Q: What does phonons alone in r2SCAN, at 300 K give for Nb3Rh7 in No. 65 (spin-orbit: if heavy)?
A: The phonon-limited resistivity at 300 K in r2SCAN, with any correction for spin-orbit coupling is 19.31 μΩ cm and the mean free path of electrons at 300 K in r2SCAN, with any correction for spin-orbit coupling is 9.1 nm.

Task: estimate the phonons alone in r2SCAN, at 300 K result for SrPd4As2 in No. 65 (spin-orbit: if heavy).
Answer: phonon-limited resistivity at 300 K in r2SCAN, with any correction for spin-orbit coupling 48.54 μΩ cm and mean free path of electrons at 300 K in r2SCAN, with any correction for spin-orbit coupling 3.9 nm

Task: estimate the phonons alone in r2SCAN, at 300 K result for Sr2PdGa3 in No. 191 (spin-orbit: if heavy).
Answer: phonon-limited resistivity at 300 K in r2SCAN, with any correction for spin-orbit coupling 54.96 μΩ cm and mean free path of electrons at 300 K 3.09 nm

Task: estimate the phonons alone in r2SCAN, at 300 K result for Ti8C3N4 in No. 139 (spin-orbit: if heavy).
Answer: phonon-limited resistivity at 300 K in r2SCAN, with any correction for spin-orbit coupling 22.97 μΩ cm and mean free path of electrons at 300 K in r2SCAN, with any correction for spin-orbit coupling 8.6 nm

Q: What does phonons alone in r2SCAN, at 300 K give for Sc5N4 in No. 12 (spin-orbit: if heavy)?
A: The phonon-limited resistivity at 300 K in r2SCAN, with any correction for spin-orbit coupling is 18.53 μΩ cm and the mean free path of electrons at 300 K in r2SCAN, with any correction for spin-orbit coupling is 13.9 nm.

Task: estimate the the Boltzmann equation for a metal (on r2SCAN's electron-phonon coupling, with PBEsol's spin-orbit correction) result for Zr2GeTe in P63/mmc (spin-orbit: if heavy).
Answer: phonon-limited resistivity at 300 K in r2SCAN, with any correction for spin-orbit coupling 33.24 μΩ cm, phonon-limited resistivity at 300 K along the best direction in r2SCAN, with any correction for spin-orbit coupling 30.06 μΩ cm, ratio of the highest to the lowest resistivity by direction in r2SCAN, with any correction for spin-orbit coupling 1.40, mean free path of electrons at 300 K in r2SCAN, with any correction for spin-orbit coupling 13.0 nm, Drude lifetime of the electrons at 300 K in r2SCAN, with any correction for spin-orbit coupling 26.2 fs and resistivity at 300 K of a square wire 8 nm wide in r2SCAN, with any correction for spin-orbit coupling 66.7 μΩ cm

Q: What does phonons alone in r2SCAN, at 300 K give for SrCu2 in No. 191 (spin-orbit: if heavy)?
A: The phonon-limited resistivity at 300 K in r2SCAN, with any correction for spin-orbit coupling is 7.71 μΩ cm and the mean free path of electrons at 300 K in r2SCAN, with any correction for spin-orbit coupling is 19.6 nm.

Task: estimate the phonons alone in r2SCAN, at 300 K result for Sr2PdCd3 in No. 8 (spin-orbit: if heavy).
Answer: phonon-limited resistivity at 300 K in r2SCAN, with any correction for spin-orbit coupling 34.23 μΩ cm and mean free path of electrons at 300 K in r2SCAN, with any correction for spin-orbit coupling 5.1 nm

Q: What does the Boltzmann equation for a metal (on r2SCAN's electron-phonon coupling, with PBEsol's spin-orbit correction) give for Ba2PdSn3 in No. 191 (spin-orbit: if heavy)?
A: The phonon-limited resistivity at 300 K in r2SCAN, with any correction for spin-orbit coupling is 107.40 μΩ cm, the phonon-limited resistivity at 300 K along the best direction is 104.15 μΩ cm, the ratio of the highest to the lowest resistivity by direction is 1.10, the mean free path of electrons at 300 K in r2SCAN, with any correction for spin-orbit coupling is 5.3 nm, the Drude lifetime of the electrons at 300 K in r2SCAN, with any correction for spin-orbit coupling is 9.2 fs and the resistivity at 300 K of a square wire 8 nm wide in r2SCAN, with any correction for spin-orbit coupling is 134.5 μΩ cm.

Task: estimate the phonons alone in r2SCAN, at 300 K result for Pr3NiGa in No. 26 (spin-orbit: if heavy).
Answer: phonon-limited resistivity at 300 K in r2SCAN, with any correction for spin-orbit coupling 204.79 μΩ cm and mean free path of electrons at 300 K in r2SCAN, with any correction for spin-orbit coupling 1.1 nm

Q: What does the Boltzmann equation for a metal (on r2SCAN's electron-phonon coupling, with PBEsol's spin-orbit correction) give for Sc4TaRu5 in R-3m (spin-orbit: if heavy)?
A: The phonon-limited resistivity at 300 K in r2SCAN, with any correction for spin-orbit coupling is 7.60 μΩ cm, the phonon-limited resistivity at 300 K along the best direction is 7.57 μΩ cm, the ratio of the highest to the lowest resistivity by direction is 1.01, the mean free path of electrons at 300 K in r2SCAN, with any correction for spin-orbit coupling is 15.3 nm, the Drude lifetime of the electrons at 300 K in r2SCAN, with any correction for spin-orbit coupling is 20.7 fs and the resistivity at 300 K of a square wire 8 nm wide in r2SCAN, with any correction for spin-orbit coupling is 20.5 μΩ cm.